With PET-OMAD-S (machine-learned potential), we obtain for Ta2O5(0 1 0) in Pmmn (6.6-Å-thick slab) (remark: doubtful) a surface energy γ of 0.78 J m-2.
As measured, SiO2 (amorphous) has a mean surface energy of 0.27 J/m² (surface enthalpy). Calculations on rutile-type SiO2(1 0 0) (4.2-Å-thick slab) with DFT-PBE yield a surface energy γ of 0.93 J m-2.
With PBE+D3(BJ), we obtain for ordered Cd0.5Zn0.5O(11-20) in P3m1 (6.9-Å-thick slab) (remark: doubtful: it includes the strain energy of another functional's geometry) a surface energy γ of 1.05 J m-2.
With DFT-PBE, we obtain for Ta2Se(1 0 0) in P4/nmm (5.0-Å-thick slab) a surface energy γ of 1.69 J m-2.
Calculations on monoclinic Li2SO4(1 0 0) (8.1-Å-thick slab) with DFT-PBEsol yield a surface energy γ of 0.29 J m-2.
Calculations on the (001) surface of PdSn in Pnma (6.3 Å film) with r2SCAN+SOC (remark: doubtful: it includes the strain energy of another functional's geometry) yield a surface energy γ of 0.97 J m-2.
Calculations on In3P2As(11-20) in P3m1 (6.3-Å-thick slab) with PBE+D3 (remark: doubtful: it includes the strain energy of another functional's geometry) yield a surface energy γ of 0.73 J m-2.
With PBEsol+D3(BJ), we obtain for the (10-10) surface of Mg6S3Te2Se in P31m (19.2 Å film) (remark: doubtful: it includes the strain energy of another functional's geometry) a surface energy γ of 0.53 J m-2.